First-principles data

MgHgS2 (R-3m) was studied in PET-OMAD-S (machine-learned potential), where its cell volume per atom equals 23.7 A^3/atom.
Within PBEsol, Mg2Ge3O8 (C2/m) is found to have a calculated electronic band gap of 3.29 eV.
cobalt digermanide (Pnnm, #58) was studied in PBEsol, where its ΔEf equals -0.13 eV atom⁻¹.
Hf2SnSSe5 (P3m1) (+2.4% uniaxial strain along [11-20], other dimensions held) was studied in r2SCAN+D3(BJ), where its minimum optical phonon frequency ω_min at the Γ point (imaginary modes negative) equals 16.63 1/cm.
Within r2SCAN, Sc2HfCu (P4/mmm, #123) (+1% uniaxial strain along [001]) is found to have a minimum optical phonon frequency ω_min at the Γ point (imaginary modes negative) of 102.3 1/cm.
Within HSE06, PbGe2Si5 (Cm, #8) is found to have a cell volume per atom of 22.7 A^3/atom.
ScY2AlN4 (I-4, #82) was studied in MACE-MPA-0 (machine-learned potential), where its ΔEf equals -1.41 eV atom⁻¹.
Within HISS, TiMnCoSn (F-43m, #216) (-1.5% biaxial strain in the (001) plane) is found to have a minimum optical phonon frequency ω_min at the Γ point (imaginary modes negative) of 239.9 1/cm.
ScMnAsO (P4/nmm) (+1% biaxial strain in the (001) plane) was studied in HSE06, where its cell volume per atom equals 16.4 A^3/atom.
GaAlB2As4 (Amm2, #38) was studied in PET-OMAD-S (machine-learned potential), where its minimum optical phonon frequency ω_min at the Γ point (imaginary modes negative) equals 72.18 1/cm, its lattice thermal conductivity at 300 K, averaged over x, y and z equals 48.17 W/m-K and its direction-averaged lattice contribution to the thermal conductivity at 300 K with every element isotopically pure equals 49.64 W/m-K.
Within r2SCAN, AgMnO2 (C2/m, #12) (-1% biaxial strain in the (100) plane) (remark: not the ground state) is found to have a cell parameter a of 5.600 Å, a unit-cell parameter b of 2.867 Å, a c of 6.280 Å, a ρ of 6.509 g cm⁻³, an average nearest-neighbor distance ⟨dNN⟩ of 1.965 Å and a minimum distance from O to its nearest neighbors of 1.924 Å.
Within HSE06+D3, argon (Pm-3n, #223) is found to have a calculated smallest direct gap of 9.958 eV. Measurements on Ar (fcc, Fm-3m) find a band gap of 14.15 eV.